Within PBE, the (114) surface plane of barium beryllium germanide BaBe2Ge2 (space group I4/mmm, #139) is found to have a surface energy of 0.66 J/m2.
the B1 ZnS (311) surface (same facet, different termination) was studied in PBE (remark: perhaps lowered by a distortion), where its surface energy equals 0.41 J/m2.
Within PBE, the intermetallic CeRh2In (111) surface (space group Fm-3m, #225) is found to have a surface energy of 0.99 J/m2.
Within r2SCAN+rVV10, the Ge2TeSeS2 (001) surface (space group P1, #1) is found to have a surface energy of 0.42 J/m2.
the intermetallic SrLa2Ir3Sn3 (001) surface (space group Amm2, #38) was studied in PBE, where its surface energy equals 0.92 J/m2.
The (100) surface plane of scandium ruthenium hydride ScRuH (space group Pmma, #51) was studied in r2SCAN, where its surface energy equals 2.16 J/m2.
the GeAs (101) surface (space group I4mm, #107) was studied in r2SCAN+rVV10, where its surface energy equals 0.53 J/m2.
the BaInSiH (0001) surface (space group R-3m, #166) was studied in r2SCAN+rVV10, where its surface energy equals 0.41 J/m2.